DFT results

At the DFT (r2SCAN) level, Tb-AV-22 (K3TbSi3O8(OH)2) shows a mean Bader charge (K) of 0.87 e, a mean Bader charge (Tb) of 2.28 e, a mean Bader charge (H) of 0.63 e, a mean Bader charge (Si) of 3.31 e and a mean Bader charge (O) of -1.61 e.